Q: What does r2SCAN+rVV10 give for monoclinic (P21/c) Hf0.5Zr0.5O2 where Gd occupies 12.5% of the cation sites and F occupies 6.25% of the anion sites (fully relaxed Hf14Zr14Gd4O60F4 supercell, one special quasi-random structure)?
A: The beta angle of the monoclinic unit cell is 99.0 degrees and the volume/cation is 35.73 Å3.

Q: What does PBEsol give for polar orthorhombic (Pca21) ZrO2 with Gd on 12.5% of the cation sites and compensating vacancies on 3.12% of the O sites (in-plane lattice fixed to the polar phase's (111) plane at 0% biaxial strain, most stable orientation of this phase, one Zr28Gd4O62 special quasirandom structure) (remark: not checked against measurements)?
A: The smallest pseudocubic lattice constant is 5.104 Å, the second-longest pseudocubic lattice parameter is 5.160 Å and the long-axis lattice parameter of the pseudocubic cell is 5.274 Å.